4H-SiC [P63mc], Cl on C's site next to vanadium (V, which isn't a vacancy) on Si's site, 4H polytype, charge 0, spin 1, on the quasi-cubic site of C and the quasi-cubic site of Si, about Cs symmetry, nucleus: Cl with 2 Si at 2.23 to 2.24 Å and 1 V at 2.35 Å, part of the defect, 2.35 Å from the atom with the most spin; hybrid DFT (HSE06) (remark: the isotropic part lacks core polarization; in a test radical the isotropic part was over 25% off the all-electron value); principal ³⁵Cl hyperfine value (smallest in size): -1.37 MHz; principal ³⁵Cl hyperfine value (middle in size): -2.37 MHz; principal ³⁵Cl hyperfine value (largest in size): -4.85 MHz